MgIn2SnAs4 (Aem2, #39) was studied in AM05 (remark: doubtful: it includes the strain energy of another functional's geometry), where its total-energy difference E − E(ordered I-42m) equals 10.28 meV/atom.
Mg5NiIn (P4/mmm, #123) (-0.75% biaxial strain parallel to (001)) was studied in N12, where its average DOS within approximately ±0.2 eV of the Fermi level equals 0.383 states/eV per atom and its mean in-plane normal stress in the tension-positive convention equals -0.276 GPa.
Within DFT (LDA), CrMnSb2O8 (Cmmm, #65) is found to have a total magnetic moment per atom of 0.56 Bohr magnetons per atom.
TiRu2RhAl2 (P4mm, #99) was studied in DFT (PBEsol), where its ΔE_f equals -0.83 eV per atom.
Cu2CdSiSe2Te2 (C2, #5) was studied in DFT (PBEsol), where its CBM effective mass equals 0.06 m_e.
MnZn12 (Im-3, #204) was studied in DFT (r2SCAN), where its calculated density equals 7.185 g/cm3, its average nearest-neighbour interatomic distance equals 2.643 Å, its lattice parameter a equals 7.294 Å and its average nearest-neighbor distance at the 11-coordinate Zn site equals 2.725 Å.
Within HSE06+D3(BJ), Zr3S2Se2Te2 (P-3m1, #164) (P-3m1 atomic arrangement with 17% mixed pairs) is found to have an average DOS within approximately ±0.4 eV of the Fermi level of 0.153 states/eV per atom.
Within DFT (r2SCAN), Cu3Co4Ni5 (Pmm2, #25) (external pressure of 20 GPa) is found to have a d_max from Co to its first coordination shell of 2.470 Å and a relative volume variation of -8.271 %.